Computed values

adsorbate-free Cu(111), surface Cu atom (bonded to 9 Cu, and to F of the adsorbate; 0.1 Å above the adsorbate-free surface's top heavy atom; one of 7 alike) beside the adsorbed product of the step MoF6 → MoF5* + F*, coverage 1.14 per nm² | PBEsol ΔSCF on r2SCAN+rVV10 geometries (remark: its lab check passed, but had no case like this; may be in another magnetic state; the product may have lower forms) | E_B(Cu 2p3/2) (E_F = 0, calibrated to one experimental line) 932.22 eV | Cu 2p3/2 binding energy shift relative to the substrate peak -0.59 eV